First-principles data

crystal	case	functional	chlorine-silicon distance in the activated complex (bond being broken) [Å]	magnitude of the TS imaginary frequency with the slab atoms held fixed [1/cm]	total net Bader charge of the adsorbed species in the TS geometry [e]	ZPE difference between transition state and initial state [eV]
SiH2Cl2* → SiH2Cl* + Cl*, Ni/Si-terminated NiSi(111), 1.3 iPr-amd nm⁻² precoverage	1.54 nm² cell, iPr-amd: N,N'-diisopropylacetamidinate	rev-vdW-DF2	2.26	90	-0.39	-0.05